DFT results

Formula; Symmetry; Case; Functional; Electron work function [eV]
Cu3Hf; P63/mmc, no. 194; (20-21)-oriented surface; r²SCAN; 4.11
Cu4ScY; F-43m, no. 216; (100)-oriented surface; r²SCAN; 3.45
cubic Laves phase Al2La; Fd-3m, no. 227; (110)-oriented surface; r²SCAN; 3.65
NiPd2Te2; P321; (20-21) surface, no spin; r²SCAN; 4.77